DFT results

When orthorhombic BeSiN2 (space group Pna21) (+1.5% biaxial strain in the (001) plane, other dimensions held) is calculated with DFT (r2SCAN), the mean electron effective mass is 0.48 electron masses.

When CaWMnP2 (space group I-4m2) (+2% uniaxial strain along [100]) is calculated with MVS, the density of states within about 0.2 eV of the Fermi level is 0.456 states/eV per atom, the spin polarisation near the Fermi level is -16.00 % and the largest spin moment on one atom is 3.147 μB.